1. Ba3Sc2O6 [I4/mmm], (101) surface, 12.1 Å film: HSE06 EA 1.08 eV
2. H₂P₂ZrO₆, neutral P vacancy (VP) in a sheet, 33-site supercell: GGA-PBE (remark: doubtful) EA 5.20 eV